First-principles data

Crystal, Symmetry, Case, Functional, Remark, Result
alpha-quartz silicon(IV) oxide, P3₂21, "nearest-neighbor Zr_Si–S_O pair, charge +3, spin 1/2, about C1 symmetry, nucleus: O with 2 Si at 1.62 to 1.63 Å, 2.77 Å from the atom with the most spin", DD-PBE0 on HSE06 geometries, -, ¹⁷O A_iso -20.3 MHz; uniaxial hyperfine constant b of the oxygen-17 nucleus (A∥ = a + 2b) -5.38 MHz; nuclear quadrupole coupling constant of ¹⁷O -5.42 MHz; site spin magnetisation (Voronoi-cell integration) 0.035 electrons
gaseous triplet CuH(hfac)Cl, -, hfac: hexafluoroacetylacetonate, ωB97X-D3(BJ), "a species has a lower, rearranged form; a species is a high-lying triplet, not what would really form", dipole moment μ 2.85 D
amorphous In2O3, -, "reaction In-O + NH3 → In-NH2 + H-O of one molecule with one In-O bond, at one 2.16 Å bond picked as typical, with the attacked In bonded to 6 O, and the leaving O to 4 In at angles of 100°, 110° and 127° to the bond", r²SCAN on r²SCAN+rVV10 geometries, not checked against measurements; a learned potential made the glass; other bonds change too; the search is unsure in glasses with a metal, reactant complex energy with respect to the isolated molecule and the empty glass 2.44 eV
"OH-terminated m-HfO₂(-111) (terminal OH: 2.3 nm⁻², bridging OH: 2.3 nm⁻²)", -, "Cl atom (bonded to Hf of the surface; accepting an H bond from O) of reacted SiMe2Cl2 (split into C2H6ClSi (on Hf and O) and Cl (on Hf)), coverage 0.76 per nm²", r²SCAN+rVV10, other products may be lower, Cl–Hf(surf) bond length 2.48 angstrom; H···A distance as acceptor A in O–H···A 2.27 angstrom; height relative to the topmost heavy atom of the surface before adsorption 0.9 angstrom
hexagonal lanthanum sesquioxide, P-3m1, "Fe_La center, net spin 4 μB at charge -1 and 3 μB at charge -2", r2SCAN, "it has rearranged away from the named sites; a real capture probably passes through an excited state; one vibration describes it poorly; the host also self-traps holes; from an extrapolated curve; such barriers missed their lab check, and real ones can be far lower", "classical hole-capture energy barrier from the crossing of the configuration-coordinate curves, initial charge -2 2.03 eV; Marcus activation energy for hole capture by the defect in charge state -2 0.80 eV"
"TiN(111) with a full layer of F in place of the next N layer, with adsorbed NH₂", -, "coverage 1.08 per nm², intact", rev-vdW-DF2, not checked against measurements; an idealized termination; a bond of the surface opens, "E_slab+ads − E_slab − E_ads,free -1.90 eV"
amorphous Ga-Zn-O with Ga:Zn = 1:5, -, "Ga atom (with a share of the trapped electrons; neighbours O at 1.87, 1.87 and 1.89 Å; nearest metal Ga at 2.50 Å; 1.58 Å from the defect) at an O vacancy with one H 2.3 Å away (charge -1; as H on metal; the missing O was bonded to 2 Ga and 1 Zn; the metals nearest to the vacant site are Ga at 1.6 Å, Ga at 1.8 Å, Zn at 2.5 Å, Zn at 2.9 Å and Zn at 3.3 Å)", LAK on r²SCAN geometries, "such values missed their lab check; a learned potential made the glass; metals trap two of the electrons, and in HSE06 such forms are almost never as stable as charge +1", ⁷¹Ga NMR quadrupolar coupling parameter C_Q -12.9 MHz; asymmetry η_Q of the quadrupole coupling tensor 0.49
RuO₄ adsorbed on the Al-terminated RuAl(100) surface pre-covered by 16.7 H nm⁻², -, 1.07 nm² cell, rev-vdW-DF2, "this method missed its lab check on clean surfaces; the surface itself rearranges; the layer rearranges into a higher form than its reference, and a lower one may exist", chemisorption or physisorption energy (negative if bound) -7.34 eV; change in adsorption energy relative to the clean surface (positive = weaker binding) 0.53 eV